Simulation summary

At the r²SCAN level, cleavage through a sheet of Bi on Cu sites in the (111) plane of Cu (Fm-3m) (2.01 Bi per nm² or 1 per 9 primitive cells of the plane, neutral cell, cut between atomic planes 2.06 Å apart) (remark: this method missed its lab check) shows an E_seg per Bi atom (bulk → relaxed cleavage surface, negative values weaken cohesion) of -2.91 eV and a relative change in relaxed W_sep vs. the pure crystal of -29.8 %.